Calculated properties

With r²SCAN, we obtain for Sr2MnGe2OS6 (P-42_1m) a magnetic moment of 0.00 μB per atom.
Calculations on NpMn2Si2 (I4/mmm) with r²SCAN yield a magnetic moment of 0.00 μB per atom.